Simulation summary

compound, space group, method, bulk elastic modulus [GPa]
PaRu3B, Pm-3m, DFT (r2SCAN), 251
YGaAl2, P4/mmm, DFT (r2SCAN), 77
CsCuPTe2Se, P21/c, DFT (r2SCAN), 18
CrMoF6, R-3, r²SCAN+U+rVV10, 44
corundum-type cobaltic oxide, -, r²SCAN+U, 276
Li4Al20O31, P1, DFT (r2SCAN), 204
ZrCoSn, P-62m, DFT (r2SCAN), 141
Li3Zn5Al3, P3m1, DFT (r2SCAN), 60
Na2SbAsSe4, C2, r²SCAN+rVV10, 26
Nb5Ni4P4, I4/m, r²SCAN+rVV10, 233
Zr2BP, P63/mmc, DFT (PBEsol), 158
LaGdCuTiO6, P-1, r²SCAN+U, 167
ScHfAu4, P4/mmm, DFT (r2SCAN), 153
MgGe4Te5, R-3m, r²SCAN+rVV10, 54
LiTiIrSi, F-43m, DFT (r2SCAN), 184
Lu2PtC, R-3m, r²SCAN+rVV10, 125